Calculated properties

Crystal, Space group, System, Functional, Remark, Result
ReNi2In, Fm-3m, -, GGA-PBE, -, net spin moment 0.39 μB/atom
ordered Hf0.8Zr0.2Se2, C2/m, -, PBE+D3(BJ), -, formation energy per atom -1.34 eV/atom
CsAs4F13, I-4, "neutral vacancy on the fluorine sublattice (VF) (site 2 of 4), supercell of 36 atoms", HSE06@PBE, -, computed HOMO-LUMO energy gap ΔEHL 2.700 eV; net magnetic moment of the simulation cell (spin only) 1 μ_B; maximum site-projected spin moment 0.342 μ_B
ordered Sc0.5In0.5N (10-10), R-3m, d_slab = 3.8 Å, LDA, -, E_vac − E_CBM 4.04 eV
InAlPAs, R3m, "(11-20) surface, 6.1 Å film", HSE, -, ionisation energy 5.65 eV
PbSnSSe, Pmm2, "neutral Pb vacancy, 32-atom cell, from the pure elements", optB88-vdW, doubtful: it includes the strain energy of another functional's geometry, formation energy 1.72 eV
AlVO3 (0001), R-3, d_slab = 18.2 Å, GGA-PBEsol, -, net spin moment 0.40 μB/atom
CoB4 (010), Pnnm, d_slab = 10.6 Å, GGA-PBEsol, -, mean nearest-neighbour distance 1.757 Å; extent of the slab's atomic coordinates along the surface normal 9.913 Å; closest atom–atom distance 1.662 Å